First-principles data

Calculations on B₄NbTi (P6/mmm) with r2SCAN+rVV10 yield a heat of formation of -0.97 eV atom⁻¹. With hybrid DFT (HSE06), we obtain for LiNbO₆Te (R3) a calculated energy band gap of 3.93 eV. With DFT (r2SCAN), we obtain for K2NiF4-type Ca₂O₄Si a modulus of elasticity in shear of 112 GPa and an E-modulus of 275 GPa. Experiment gives Ca2O4Si (phase not stated) a Young's modulus of 140 GPa. Calculations on the NTi₂Zn(101̄1) surface (P6₃/mmc) with r2SCAN+rVV10 yield a surface energy of 2.25 J/m². With DFT (r2SCAN), we obtain for Mo₂NbTi₂ (R3̄m) an average volume per atom of 16.4 Å³ per atom. Calculations on the (0001) surface of Sb3TeI4Cl3 (P3m1) with band alignment in G0W0 (on r2SCAN's bands) (remark: from the mean of two unlike faces) yield an ionization energy (G0W0) of 6.90 eV and an EA (G0W0, most stable surface) of 4.39 eV. Calculations on Ag2Zn(CO3)2 (R-3) with hybrid DFT (HSE06) yield an average volume per atom of 11.4 Å³ per atom. With DFT (r2SCAN), we obtain for CrAl7 (Fm-3m) an average volume per atom of 15.6 Å³ per atom. Calculations on the ordered Ta₀.₅Nb₀.₅O₂(1 1 0) surface (Cmmm) with DFT (r2SCAN) yield a surface energy of 1.39 J/m². Calculations on P₂PrRh₂ (P4/nmm) with DFT (r2SCAN) yield a density of 8.14 g cm⁻³, a decomposition energy (negative if stable) of 8 meV/atom and a DOS at the Fermi level of 0.46 per eV per atom. Calculations on Rb2Bi4Se7 (P21/m) with r2SCAN+rVV10 yield a density of 6.26 g cm⁻³, a decomposition energy (negative if stable) of 3 meV/atom and a cohesive energy of 3.11 eV atom⁻¹. With DFT (r2SCAN), we obtain for the HfTaV₄(3 3 1) surface (F4̄3m) a surface energy of 2.43 J/m². Calculations on Ta5Te2 (I4/mmm) (no spin) with r2SCAN+rVV10 yield a calculated energy band gap of 0.00 eV. With DFT (r2SCAN), we obtain for MnNb₂Te₆ (C2/m) an average volume per atom of 27.9 Å³ per atom. Calculations on Ag₃Se₄Ta (P4̄3m) with hybrid DFT (HSE06) yield a calculated energy band gap of 2.47 eV. With DFT (r2SCAN), we obtain for Ni₂Pd (I4/mmm) a net spin moment of 0.61 μB/atom. With hybrid DFT (HSE06), we obtain for Bi₇Ni₈WY₈ (F4̄3m) a calculated energy band gap of 0.23 eV. Calculations on Bi₈Mg₁₆O₃₆Zn (P1) (treated as non-magnetic) with DFT (r2SCAN) yield an average volume per atom of 11.6 Å³ per atom. Calculations on the Li₂Sm₂Zn₁₅(0001) surface (R3̄m) with PET-MAD, on structures that it relaxed and DFT didn't (remark: on the SmZn3 side of (0001), next to Sm and Zn) yield a MLIP activation barrier Ea for N₂ dissociation from the gas phase at MLIP-optimized geometries of 0.79 eV, a dissociation barrier of adsorbed N₂ (MLIP, on MLIP-relaxed structures) of 1.24 eV, a transition-state energy for N₂ dissociation (MLIP energies and geometries) of 0.789 eV and a machine-learned force field (MLFF) energy of side-by-side N₂ dissociation products at MLFF-optimized geometries of -0.37 eV. Calculations on SSeZr (P2₁/m) with r2SCAN+rVV10 yield a density of 4.59 g cm⁻³, a decomposition energy (negative if stable) of 2 meV/atom and a cohesive energy of 5.60 eV atom⁻¹. Calculations on purple plague (Al₂Au) (Fm3̄m) with DFT (r2SCAN) yield an average energy of a set of vacancies of 1.75 eV. Calculations on monoclinic O₃RbTa with r2SCAN+rVV10 yield a B0 of 81 GPa. With the study of doping limits (r2SCAN+rVV10, against HSE06's band edges), we obtain for Ba2OTe (P4/nmm) an n-type doping limit below the conduction band minimum of -1.078 eV and a Fermi-level limit for hole doping, measured upward from the top of the valence band of 0.26 eV. With DFT (r2SCAN), we obtain for the N₂SnZr₃(202̄1) surface (P6₃/mmc) a surface energy of 1.57 J/m².